IrO2 (P42/mnm) | GGA-PBEsol | near-Fermi-level density of states (DOS, window half-width ≈ 0.2 eV) 0.496 states/eV per atom
TiSi (Cmmm, no. 65), (010) biaxial strain, ε = +0.5% | GGA-PBE | near-Fermi-level density of states (DOS, window half-width ≈ 0.2 eV) 0.535 states/eV per atom | Fermi velocity averaged over the Fermi surface 4.460 10⁵ m/s | ΔE vs. the undeformed cell 0.339 meV atom⁻¹ | average in-plane stress (tensile positive) 0.880 GPa
Hf2Ni3Si4 (Cmce), +3% biaxial strain in the (001) plane | r²SCAN | near-Fermi-level density of states (DOS, window half-width ≈ 0.4 eV) 0.391 states/eV per atom | average in-plane stress (tensile positive) 9.353 GPa
Co2Si-type Ni2Ge | GGA-PBE (remark: doubtful: it includes the strain energy of another functional's geometry) | formation energy per atom -0.29 eV/atom; vs experimental value: formation enthalpy -0.3804 eV/atom
In6P5As (C222, no. 21) | r²SCAN | effective mass of electrons 0.06 m0
K2TlCrF6 (Fm-3m, no. 225) | PBE+U | atomic volume 19.0 Å³ per atom
Au4InAg (R3), +1% biaxial strain in the (0001) plane | SevenNet-l3i5 (machine-learned potential) | ΔE vs. the undeformed cell 0.493 meV atom⁻¹ | average in-plane stress (tensile positive) 0.414 GPa
Al2NP (R3m, no. 160), uniaxially strained by -3% along [1-100], zero transverse strain | MACE-MPA-0 (machine-learned potential) | ΔE vs. the undeformed cell 7.476 meV atom⁻¹ | σ (uniaxial, tension positive) -5.293 GPa
TiHf2NbO8 (Cmm2, no. 35) | SevenNet-l3i5 (machine-learned potential) | atomic volume 12.2 Å³ per atom
MoSSe, sheet | LDA+SOC (remark: doubtful) | E_vac − E_F 4.69 eV
ordered In0.75Ga0.25S (Cm, no. 8), constrained to the In3GaSe4 lattice | PBE+D3 | calculated minimum direct band gap 0.450 eV
InGaAl4As6 (C222, no. 21) | GGA-PBEsol | atomic volume 23.7 Å³ per atom